formula  symmetry  system  functional  ΔE_sub [eV]
Hf₅TiC₃N₃  P3m1  O_N (site 2 of 3), substituted fraction x = 1/9  DFT-r2SCAN  -1.29